r2SCAN meta-GGA run on orthorhombic NbTaSi [No. 69] finished: formation energy = -0.62 eV atom⁻¹
DFT (PBEsol) run on cubic MnPb2TeO6 [No. 225], keeping the Ba2MnTeO6 lattice (remark: doubtful: the k-mesh, or the interpolation on it, may be too coarse; without LO-TO splitting) finished: top zone-centre optical mode = 530 cm^-1